Calculated properties

r2SCAN run on Ba4 Li2 O12 Si4 Te1(110) surface (No. 121) finished: surface formation energy = 0.76 J m-2
r2SCAN run on Bi1 Cu1 O1 S1(114) surface (No. 129) finished: surface formation energy = 0.60 J m-2
r2SCAN run on Bi1 Hf2 Na1 O6(02-21) surface (No. 146) finished: surface formation energy = 1.17 J m-2
r²SCAN+rVV10 run on C1 F2 O4 S1(112) surface (No. 113) finished: surface formation energy = 0.12 J m-2
r2SCAN run on La3 N1 Te3(100) surface (No. 62) finished: surface formation energy = 0.24 J m-2
PBEsol run on Co1 Si1 Zr1(10-10) surface (No. 189), spin-restricted finished: surface formation energy = 2.54 J m-2
r2SCAN run on Hf2ZrNi2 (C2/m), (20-3) surface, no spin finished: surface formation energy = 2.01 J m-2
r2SCAN run on Ba5 Mg2 O16 Si4 Sr1(101) surface (No. 13) finished: surface formation energy = 0.92 J m-2
r²SCAN+rVV10 run on Hf2 S1(10-11) surface (No. 194) finished: surface formation energy = 1.83 J m-2
r²SCAN+rVV10 run on As4 Be3 Ga4 Te4 Zn1(110) surface (No. 17) finished: surface formation energy = 0.64 J m-2
r2SCAN run on Ag15 Cd4 O20(10-14) surface (No. 146) finished: surface formation energy = 0.87 J m-2
r²SCAN+rVV10 run on NaIn3Se3 (Pnnm), (100) surface finished: surface formation energy = 0.39 J m-2
r2SCAN run on La2 O32 Sr29(101) surface (No. 139) finished: surface formation energy = 0.96 J m-2
r²SCAN+rVV10 run on Ba6 Bi3 K1 Sr1 Te3(3-2-12) surface (No. 146) (remark: may be polar) finished: surface formation energy = 0.59 J m-2
r²SCAN+rVV10 run on As1 In1 Se3 Zn1(111) surface (No. 31) finished: surface formation energy = 0.37 J m-2
r2SCAN run on Ni2 Ta3 W1(011) surface (No. 42), spin-restricted finished: surface formation energy = 3.13 J m-2